Computed values

Calculations on Rb2BaThS4 in P2/m with PET-OMat-S+D3(BJ) (machine-learned potential) yield a bulk modulus of 35 GPa.
With HSE06, we obtain for V4GaSn in P4/mmm a bulk modulus of 173 GPa.
With PET-OMAD-S+D3(BJ) (machine-learned potential), we obtain for Rb3K2AgSb2 in R-3m a bulk modulus of 18 GPa.
Calculations on NbRh3Ge2 in P4/mmm with GGA-PBEsol yield a bulk modulus of 221 GPa.
With MACE-MPA-0 (machine-learned potential), we obtain for Ta2CuAs4 in P-4m2 a bulk modulus of 139 GPa.
Calculations on Mg3Zr2TiN6 in C2/m with GGA-PBEsol yield a bulk modulus of 194 GPa.
Calculations on HgSbO2I in P2_1/m with HSE06 (remark: doubtful: it relaxed to a cell whose proportions differ from the given one's by over 8%) yield a bulk modulus of 11 GPa.
With GGA-PBEsol, we obtain for Ga3Al2N2As3 in I-4m2 a bulk modulus of 99 GPa.
With HISS, we obtain for LaCu2Si in R-3m a bulk modulus of 90 GPa.
Calculations on ZrRuNiZn in Pmmm with GGA-PBEsol yield a bulk modulus of 182 GPa.
With PET-OMat-S (machine-learned potential), we obtain for LuAuTe2 in R-3m a bulk modulus of 37 GPa.
With GGA-PBEsol, we obtain for KSrRhF6 in P312 a bulk modulus of 55 GPa.